First-principles data

compound & system & theory & Ta-N Wiberg bond order (bond to the leaving group) & IAO atomic charge at the Ta centre [e] & intrinsic atomic orbital (IAO) charge of the departing nitrogen [e] \\
\hline
the third transition state in the aqueous cleavage of the Ta-N bond of TaO(OH)2-NHTaO(OH)2 (a cluster model of the oxidised surface of a nitride of Ta) by H2O2 (keeping its O-O bond) & 3 further explicit waters, etchant at 1 mol/L, a path on which the metal first binds the new group; at this point: Ta-N breaks & ωB97M-V/SMD//B3LYP-D4 & 0.07 & 1.90 & -0.96 \\